First-principles data

| Crystal | System | Theory | Remark | Removal energy (at the easiest site found, with any ligands taken from the surface) [eV] |
|---|---|---|---|---|
| Si(110):H, one H on each top Si atom, after substituting Br for 2.4 H per nm² | removal of one surface atom as SiBr(g), surface unit cell of 1.25 nm² | r2SCAN+rVV10 | not checked against measurements; an upper bound | 5.72 |